First-principles data

rev-vdW-DF2 run on CH2OH on O/Ru(0001) at an O precoverage of 11.8 atoms/nm², 1.02 nm² cell finished: sum of net atomic Bader charges over the adsorbate = 0.08 e, ΔΦ (after minus before adsorption) = -0.26 eV, upper end of the adsorbate's harmonic vibrational spectrum = 3548 1/cm
r2SCAN+rVV10 on r2SCAN geometries run on bare rutile TiO2 (110) slab, recoil ejection of O from the surface, kick 50° from the outward normal at a random open azimuth to the O atom, which has 2 O-Ti bonds to the surface and is outermost, 1.15 nm² cell at 0 K (remark: not checked against measurements) finished: energy to remove a neutral O atom to infinity without relaxation = 8.27 eV
HISS run on a-In-Ga-O (In:Ga = 1:5) containing an H_i defect, 180-atom sample no. 3, Fermi level at the conduction band minimum, against ½H2 (remark: a learned potential made the glass; not checked against measurements) finished: minimum E_form over sites (q = -1, hydroxyl next to 2 trapped electrons) = 0.09 eV
r²SCAN run on diffusion of the interstitial H along the coincidence interface of RuAl(110) with O-terminated α-quartz SiO2(0001), matched at 10:6 surface cells, rotated by 0°, SiO2 strained by 1.1% and -1% (remark: this method missed its lab check; an idealized interface; some host atoms leave their sites in the lowest form; the host has moments that may be an artifact; not relaxed in its magnetic state; the interface was relaxed in a higher electronic state) finished: segregation energy relative to the same defect in bulk RuAl (negative = favourable) = -1.17 eV
r2SCAN+rVV10 run on bare GaN(10-10), gain peak (mostly the rock of CH3 bonded to N; the 3rd highest in wavenumber of 4 such) in the infrared difference spectrum (after less before, reacting groups only, field normal to the surface, 20 cm-1 line width) of the step Hf(NMe2)4 → Hf(NMe2)3* + NMe2*, 1.0 nm² cell (remark: the product may have lower forms) finished: ν̃_harm = 1171 1/cm
HSE06 on r2SCAN geometries run on Ga-Zn-O in the amorphous phase (Ga:Zn at. ratio 2:1), O atom (bonded to 3 Ga at 1.87 to 1.94 Å), defect-free, quenched sample 6 (remark: such values missed their lab check; a learned potential made the glass) finished: ¹⁷O quadrupolar coupling constant C_Q = 6.40 MHz
HSE06 on r2SCAN geometries run on Ga-Zn-O in the amorphous phase (Ga:Zn at. ratio 1:2), O atom (bonded to 1 Ga and 2 Zn; 3.46 Å from the defect) at an O vacancy holding one H (charge +1; as H on metal; the missing O was bonded to 4 Zn; nearest metals Zn at 1.7 Å, Zn at 2.0 Å, Zn at 2.2 Å, Zn at 2.7 Å and Zn at 3.2 Å) (remark: such values missed their lab check; a learned potential made the glass) finished: ¹⁷O quadrupolar coupling constant C_Q = 5.63 MHz
r²SCAN run on a Si vacancy near the interface of SiO2 on the polar faces of 4H-SiC (model 3), 5.8 Å into the 4H-SiC from interface 1, the Si face, (0001), of 4H-SiC against SiO2, at a site bonded to 4 C (remark: one site in one model; the defect moves or rebonds away from this site; includes a wider rearrangement of the stack; the same calculation in HSE06 missed its lab check) finished: effective electron correlation energy, U_eff, of the defect in charge state +1 = 0.71 eV, effective electron correlation energy, U_eff, of the defect in charge state 0 = -0.24 eV